Calculated properties

bare Cu(111), bis(cyclopentadienyl)ruthenium adsorbed, 0.88 nm² cell / r2SCAN+rVV10 / molecular adsorption energy (negative if bound): -0.81 eV
amorphous Si2N2O surface model with NH2, OH and NH groups at respective areal densities of 1.7, 3.4 and 3.4 nm⁻², reaction N-H* + Hf(NMe2)4 → N-Hf(NMe2)3* + HNMe2 (Hf(NMe2)4 = tetrakis(dimethylamido)hafnium), 1.18 nm² cell / ωB97M-V//r2SCAN+rVV10 (remark: r2SCAN+rVV10 missed its lab check on barriers; crowded by its periodic images; its edge-sharing tetrahedra may be unusually reactive; one patch of a glass that a learned potential made; the adsorbed molecule has a nearly broken bond; the saddle may be that of another motion; the slab has a lower form) / activation barrier (from the adsorbed state): 0.62 eV
an isolated pair of neutral Mo and I atoms, lowest electronic state found, relative to the separate atoms / scalar-relativistic MP2 (remark: not checked against measurements) / interaction energy (2.4 Å apart): -2.658 eV
corundum (aluminum oxide), substitutional Os on the Al site (OsAl), net spin 1 μB at charge 0 and 0 μB at charge -1 / HSE06 (remark: such values missed their lab check) / emission width at 0 K (electron capture at charge 0): 0.69 eV / emission width at 0 K (hole capture at charge -1): 0.71 eV
fluorinated m-HfO2(-111) at a coverage of 18.3 F atoms nm⁻², surface O atom (bonded to 3 Hf; 4.7 Å below the adsorbate-free surface's top heavy atom; one of 3 alike) beside intact adsorbed aniline, coverage 0.76 per nm² / HSE06 ΔSCF on r2SCAN+rVV10 geometries (remark: its lab check passed, but had no case like this; the surface is metastable, as it has a lower form; a bond of the surface opens) / core-level O 1s binding energy (from the vacuum level of the adsorbate-free surface, calibrated to one measured line): 537.47 eV / core-level O 1s binding-energy shift (relative to the substrate's own line): -0.47 eV
HF2⁻-mediated Si–O bond scission in the SiO2 model cluster Si(OH)3-OSiH3 in water, no further explicit waters, etchant at 1 mol/L, associative path / ωB97M-V/SMD//B3LYP-D4 (remark: this method missed its lab check; with so few waters the separated reactants lie too high, so the etchant seems too reactive) / electronic energy of the reactant complex relative to the separated reactants: -48.3 kJ/mol / electronic energy of the first transition state relative to the separated reactants (Si-F forms): -23.9 kJ/mol / electronic energy of the intermediate relative to the separated reactants (adduct): -44.4 kJ/mol / electronic energy of the second transition state relative to the separated reactants (Si-O breaks and H transfer): -21.6 kJ/mol / electronic energy of the product complex relative to the separated reactants: -77.0 kJ/mol
InGaZnO4 with an amorphous structure, In atom (with a share of the trapped electrons; neighbours O at 2.13, 2.21, 2.32 and 2.35 Å; nearest metal Zn at 2.89 Å; 3.44 Å from the defect) at an O vacancy holding one H (charge -1; as H on metal; the missing O was bonded to 1 In, 1 Ga and 2 Zn; nearest metals Ga at 1.7 Å, Zn at 2.0 Å, Zn at 2.4 Å, In at 3.1 Å and Ga at 3.2 Å) / r2SCAN ΔSCF (remark: not checked against measurements; a learned potential made the glass; it may ionize in a larger cell; metals trap two of the electrons, and in HSE06 such forms are almost never as stable as charge +1; without the cell's charged background, about 0.2 eV higher per unit of positive charge) / core-level In 3d binding-energy shift (relative to its element's mean in the defect-free film): -0.72 eV
hydroxylated monoclinic ZrO2(-111) with 4.5 bridging OH/nm², reaction O-Zr(NMe2)3* + O3 → O-Zr(NMe2)2(NMeCH2-OOOH)* (oxidant's insertion; following O-H* + Zr(NMe2)4 → O-Zr(NMe2)3* + HNMe2; the grafted Zr is bonded to two O of the surface), 1.33 nm² cell / transition-state theory on RPBE//r2SCAN+rVV10 (remark: not checked against measurements; a higher saddle may lie on the way; a lower path may exist; an electron probably moves on adsorption; one determinant describes ozone poorly; the surface has already gained unpaired spins) / log10 of the rate constant of crossing the barrier in s⁻¹ (from the adsorbed state, 100 °C): 8.5 / log10 of the rate constant of crossing the barrier in s⁻¹ (from the adsorbed state, 200 °C): 9.6 / log10 of the rate constant of crossing the barrier in s⁻¹ (from the adsorbed state, 300 °C): 10.4 / log10 of the rate constant of crossing the barrier in s⁻¹ (from the adsorbed state, 400 °C): 10.9